{"compound": "amorphous InGaZnO4 (cooled at 270 K/ps)", "system": "In atom (bonded to 5 O; 3.87 Å from the defect) at an O vacancy holding one H (charge +1; as H on metal; the missing O was bonded to 2 In and 1 Ga; nearest metals Ga at 1.9 Å, In at 2.3 Å, In at 2.6 Å, Zn at 2.8 Å and In at 3.1 Å)", "method": "LAK on r2SCAN geometries", "remark": "such values missed their lab check, which had only other elements; a learned potential made the glass", "¹¹⁵In quadrupole coupling C_Q (eQV_zz/h) [MHz]": -107}
{"compound": "non-crystalline In-Zn oxide of metal composition In:Zn = 5:1", "system": "In atom (bonded to 6 O at 2.10 to 2.26 Å), defect-free, melt-quenched sample 1", "method": "LAK on r2SCAN geometries", "remark": "such values missed their lab check, which had only other elements; a learned potential made the glass", "¹¹⁵In quadrupole coupling C_Q (eQV_zz/h) [MHz]": 63}